Calculated properties

At the r2SCAN+rVV10 level, the band of the symmetric N-H stretch of hydrogen-bonded NH2 bonded to Si (the lower in wavenumber of 2 such; 2 modes per cell) at the reacting site after the step N-MoF5* + NH3 → N-MoF4(NH2)* + HF (earlier: MoF6 binds at N-H and loses F as HF; one surface proton had also moved) on (0001) surface of β-Si3N4 bearing 6.0 NH2 and 6.0 NH per square nanometer (in-plane cell area of 1.5 nm²) (remark: such values missed their lab check in r2SCAN+rVV10; the product may have lower forms; rough for a hydrogen-bonded group) shows an anharmonicity-corrected wavenumber (Morse model) of 3312 cm⁻¹.